InGaZnO4 in the amorphous state, O atom (bonded to 3 Ga; 3.66 Å from the defect) at an O vacancy holding one H (charge +1; as H on metal; the missing O was bonded to 1 In, 2 Ga and 1 Zn; nearest metals Ga at 1.8 Å, Zn at 2.1 Å, In at 2.3 Å, Ga at 2.3 Å and Ga at 3.4 Å) by LAK on r2SCAN geometries (remark: such values missed their lab check; a learned potential made the glass) => quadrupole coupling C_Q of ¹⁷O 4.57 MHz